Q: What does r2SCAN+U+rVV10 give for Cl$_8$Cs$_6$V (Fm$\bar{3}$m)?
A: The electric field gradient (EFG) V$_{zz}$ at cesium nuclei is 9.78 ×10²¹ V/m², the EFG asymmetry (Cs) is 0.60, the Cs quadrupolar coupling constant C$_Q$ (absolute value) is 0.811 MHz, the highest Cs NQR frequency is 0.167 MHz and the electric field gradient (EFG) V$_{zz}$ at vanadium nuclei is 0.00 ×10²¹ V/m².

Task: estimate the DFT (r2SCAN) result for C$_2$GeSe$_3$Y$_6$ (C2/m).
Answer: ρλ along the worst axis 146 ×10⁻¹⁶ Ω m²

Q: What does DFT (r2SCAN) give for GaPd$_3$Sc (Cmcm) (remark: elastically unstable)?
A: The elastic tensor component C$_{44}$ is 49.0 GPa, the elastic tensor component C$_{55}$ is -3.9 GPa and the elastic tensor component C$_{66}$ is 40.8 GPa.

Task: estimate the DFT (r2SCAN) result for CuF$_5$Y (C2/c).
Answer: energy separation to the next valence band of the same spin 0.64 eV